First-principles data

Crystal & Space group & Case & Method & Remark & Average electron effective mass [m₀] & experiment \\
\hline
tetragonal Ba2CdN2 & I4/mmm, no. 139 & -0.5% axial strain in the [110] direction & GLLB-SC & doubtful & 0.69 & - \\
monoclinic C16H6Cl2N4 & P2_1/c, no. 14 & at 1 gigapascals & r2SCAN+D3(BJ) & doubtful: the cell may not be fully relaxed & 2.04 & - \\
Ba2Ag2ZnO2Se2 & I4/mmm & - & LDA+U & - & 0.11 & - \\
rhombohedral SiCl3 & R-3, no. 148 & -2.4% (0001) biaxial strain & r2SCAN+D3(BJ) & - & 1.34 & - \\
MgZnSeTe & R3m & - & DFT-PBEsol & - & 0.10 & - \\
Ga2Se2Te & I41md & -1.5% biaxial strain in the (001) plane & DFT-HSE06 & doubtful & 0.37 & - \\
monoclinic Sr3Ca3HfO8 & C2/m, no. 12 & +2% axial strain in the [001] direction & DFT-PBEsol & - & 0.67 & - \\
Bi12HfO20 & I23 & - & DFT-PBEsol & - & 0.49 & - \\
trigonal SrMnSO6 & P312, no. 149 & - & DFT-PBEsol & - & 1.24 & - \\
cuprite (Cu2O) & - & +2.25% [110]/[001] shear strain & BEEF-vdW & - & 0.89 & unstrained Cu2O (Pn-3m): electron mass = 0.99 m_e \\
monoclinic CsAlS2 & C2/c, no. 15 & -1.5% axial strain in the [010] direction & HLE17 & - & 0.40 & - \\
ZnAlInS2Te2 & C2 & - & DFT-r2SCAN & doubtful & 0.26 & - \\
tetragonal Zn4O3S & I-42m, no. 121 & -0.8% axial strain in the [110] direction & DFT-PBEsol & - & 0.12 & - \\
rhombohedral La2GeBr2 & R-3m, no. 166 & same cell size and shape as La2SnBr2 & HSE06+D3 & - & 0.48 & - \\
monoclinic C2H6Hg & P2_1/c, no. 14 & same cell size and shape as C2H6Zn & HSE06+D3 & doubtful & 1.38 & - \\
C10H10Cl4N2Pt & C2/m & - & r2SCAN+rVV10+SOC & - & 2.68 & - \\
C14H16N2Se6 & P-1 & at 4 GPa & r2SCAN+D3(BJ) & - & 1.42 & - \\
Ni2SiO4 spinel & - & +3% (001) biaxial strain & DFT-r2SCAN & - & 1.44 & - \\
triclinic ScAu3O6 & P-1, no. 2 & - & AM05 & - & 1.73 & - \\
tetragonal LiNa2VSe4 & I-42m, no. 121 & - & DFT-r2SCAN & - & 1.28 & - \\
trigonal H2Mn2O3 & P-3m1, no. 164 & - & sX-LDA & not the ground state & 0.36 & - \\
rhombohedral PbCd4Se5 & R3m, no. 160 & same cell size and shape as PbCd4S5 & DFT-r2SCAN & doubtful & 0.21 & - \\
α-AgSbS2 & C2/c, no. 15 & +1.2% (100) biaxial strain & DFT-r2SCAN & - & 0.63 & - \\
Ge4Se3Te & Pm & - & DFT (LDA) & doubtful & 0.27 & - \\